First-principles data

Within rev-vdW-DF2, C2 on the (110) surface of molybdenum is found to have a shortest bond from adsorbate C to surface Mo of 2.06 Å and a C-C bond length within the adsorbate of 1.35 Å.